1. CsKLiBr3 [#63]: hybrid DFT (HSE06) calculated minimum vertical gap between the valence and conduction bands 5.64 eV, calculated E_g (with SOC) 5.50 eV, calculated E_g^dir (with SOC) 5.50 eV
2. KC4N3 [#2]: DFT (r2SCAN) 44 component of the elastic stiffness tensor in Voigt notation 6.6 GPa, 55 component of the elastic stiffness tensor in Voigt notation 3.3 GPa, 66 component of the elastic stiffness tensor in Voigt notation 2.7 GPa, 14 component of the elastic stiffness tensor in Voigt notation -0.2 GPa, 15 component of the elastic stiffness tensor in Voigt notation -0.9 GPa, 16 component of the elastic stiffness tensor in Voigt notation 0.4 GPa
3. YMgSn [Pnma]: DFT (r2SCAN) μ_Y 0.22 μB, μ_Mg 0.03 μB, μ_Sn -0.04 μB
4. BNH2Br2 [Cmc21]: r²SCAN + spin-orbit coupling spin splitting of the valence band 0.00 meV, spin-orbit-induced spin splitting in the conduction band 0.00 meV
5. CoB [I41/amd]: DFT (r2SCAN) compression modulus 309 GPa
6. LiBaPrO3 [#11]: DFT (r2SCAN) (remark: 4f levels left out) calculated band gap 3.15 eV
7. PdCu3Au3 [#148]: DFT (r2SCAN) average volume per atom 14.7 Å³ per atom
8. C11H9N5OS [P-1]: r²SCAN+rVV10 absolute value of eQV_zz/h at the sulfur nucleus 35.0 MHz, highest NQR transition frequency for S 19.0 MHz
9. Ag2Sn3I8 [#12]: r²SCAN+rVV10 heat of formation -0.42 eV per atom
10. K3Ag2O4 [#63]: DFT (r2SCAN) n-type DOS effective mass 6.7 m_e, N_c at 300 K 4.3e+20 cm^-3, E(next same-spin CB) − E(lowest CB) 0.00 eV, hole mass 9.1 m_e, valence band DOS mass 16 m_e, N_v at 300 K 1.6e+21 cm^-3
11. Sc2Pt2In3Ge [#8]: DFT (r2SCAN) compression modulus 112 GPa
12. TaVMoO6 [#163]: r²SCAN+U average volume per atom 11.1 Å³ per atom
13. Zr3Rh3Zn2 [P63/mcm]: DFT (r2SCAN) L* 80, a* coordinate in CIELAB color space 1, CIELAB b* -1, colour coordinate C* (CIELAB) 2
14. Sr2Pt4GaSi3 [#115]: DFT (r2SCAN) Si 3p orbital occupancy per atom 3.0, Si 3p-band center vs. E_F (occupied states) -3.80 eV
15. Ta4MnSi [#124]: DFT (r2SCAN) compression modulus 207 GPa
16. TiRh2Ir [#123]: DFT (r2SCAN) shear modulus 157 GPa, Young's modulus E 395 GPa, lateral contraction ratio ν 0.26, theoretical density 13.2 g/cm3, hydrostatic bulk modulus 275 GPa, universal anisotropy factor A_U 0.53